Simulation summary

SrZnOTe in P63mc, temp. 300 K; DFT-r2SCAN; phonon frequency below which 50% of the heat is carried for a grain size of 100 nm: 62 1/cm; phonon frequency below which 90% of the heat is carried for a grain size of 100 nm: 129 1/cm
PtIn8O8 in Fm-3m; DFT-r2SCAN; mean vibrational wavenumber of the Pt sublattice: 139 1/cm; mean vibrational wavenumber of the In sublattice: 152 1/cm; mean vibrational wavenumber of the O sublattice: 410 1/cm
GeB3 in Imma; r²SCAN with spin–orbit coupling; Seebeck coefficient S of the undoped material at 900 K: -394 μV K⁻¹
NbPd4 in I4/m; DFT-r2SCAN; median phonon energy weighted by contribution to the resistivity at 77 K: 15 meV
Rb2Bi2(SeO3)3F2 in Cm; DFT-r2SCAN; Se–O nearest-neighbor distance: 1.69 Å; Bi–F nearest-neighbor distance: 2.23 Å; Bi–O nearest-neighbor distance: 2.30 Å; Rb–F nearest-neighbor distance: 2.80 Å
Ba3In2MoO9 in P-3m1; DFT-r2SCAN; ε(0): 37.4
silver(I) sulfide (Ag2S) in P212121, electron transport; HSE06 with spin–orbit coupling; thermopower S with 1e+18 carriers/cm³ at 900 K: -84 μV K⁻¹; thermopower S with 1e+19 carriers/cm³ at 900 K: -101 μV K⁻¹; thermopower S with 1e+20 carriers/cm³ at 900 K: -76 μV K⁻¹
AgZn2GaO4 in I-42m, electrons; HSE06 with spin–orbit coupling; thermopower S with 1e+18 carriers/cm³ at 900 K: -461 μV K⁻¹; thermopower S with 1e+19 carriers/cm³ at 900 K: -267 μV K⁻¹; thermopower S with 1e+20 carriers/cm³ at 900 K: -104 μV K⁻¹
Bi12FeO20 in I222; r²SCAN+U; square root of the per-axis mean-square displacement (MSD) of Bi at 298 K: 0.100 Å; square root of the per-axis mean-square displacement (MSD) of Fe at 298 K: 0.089 Å; square root of the per-axis mean-square displacement (MSD) of O at 298 K: 0.116 Å
strontium indium oxide (SrIn2O4) in Pnma; DFT-r2SCAN; rms vibrational amplitude of O in the a direction at 298 K: 0.079 Å; O rms displacement from equilibrium along b, ⟨u_b²⟩^(1/2), at 298 K: 0.073 Å; rms displacement of O along c at 298 K: 0.077 Å
Na2SnTeO6 in P21/c, temp. 600 K; DFT-r2SCAN; a-axis lattice thermal conductivity: 3.3 W/m-K; lattice contribution to the b-axis thermal conductivity: 3.1 W/m-K; κ_lat (c axis): 3.4 W/m-K
LiMgAlH6 in P321; DFT-r2SCAN; rms displacement of Li along c at 298 K: 0.133 Å; r.m.s. amplitude of thermal vibration of Li transverse to the c-axis at T = 298 K: 0.126 Å; rms displacement of Mg along c at 298 K: 0.099 Å; r.m.s. amplitude of thermal vibration of Mg transverse to the c-axis at T = 298 K: 0.100 Å; rms displacement of Al along c at 298 K: 0.095 Å; r.m.s. amplitude of thermal vibration of Al transverse to the c-axis at T = 298 K: 0.087 Å